First-principles data

V_Mg^{0} (next to 4 Ca and 4 La) in tetragonal Ca-Mg-La compound Ca3Mg4La (P4/mmm, #123) (32-site supercell, all Δμ = 0 relative to the elemental phases) was studied in r²SCAN, where its ΔEf equals 1.11 eV. Within GFN1-xTB (tight binding), V_Rh^{0} in hexagonal close-packed Rh (36-site supercell, all Δμ = 0 relative to the elemental phases) (remark: doubtful: it includes the strain energy of another functional's geometry) is found to have a ΔEf of 0.07 eV. When Rh (Fm-3m) is measured, the vacancy formation energy is 1.9 eV (from non-linear high-temperature specific heat, modulation calorimetry). Within MACE-MPA-0 (machine-learned potential), Vac_Ti^{0} (next to 2 Ge, 8 Si and 4 Ti) in monoclinic GeSi7Ti3V (P2, #3) (36-site supercell, all Δμ = 0 relative to the elemental phases) is found to have a ΔEf of 3.24 eV. Within HSE06, V_Ge^{0} (next to 4 Sn) in tetragonal Ge3SiSn2 (I-4m2, #119) (30-site supercell, all Δμ = 0 relative to the elemental phases) (remark: doubtful: it includes the strain energy of another functional's geometry) is found to have a ΔEf of 1.62 eV. Within GGA-PBEsol, V_Si^{0} in tetragonal Pt5AgSi (platinum silver silicide) (P4/mmm, #123) (28-site supercell, all Δμ = 0 relative to the elemental phases) is found to have a ΔEf of 3.85 eV. Ga_i^{0} in trigonal ordered In0.875Ga0.125Se (P3m1, #156) (48-site supercell, all Δμ = 0 relative to the elemental phases) was studied in r2SCAN+rVV10 (remark: doubtful: it includes the strain energy of another functional's geometry), where its ΔEf equals 1.64 eV. Within PET-OMAD-S (machine-learned potential), a neutral S vacancy (site 1 of 3) in La3CdAlS7 (P63) (24-atom cell, from the pure elements) is found to have a ΔEf of 2.84 eV. V_Se^{0} (site 2 of 3) in orthorhombic HgS3Se3Zn5 (Pmm2, #25) (24-site supercell, all Δμ = 0 relative to the elemental phases) was studied in HSE06 (remark: doubtful: it includes the strain energy of another functional's geometry), where its ΔEf equals 3.38 eV.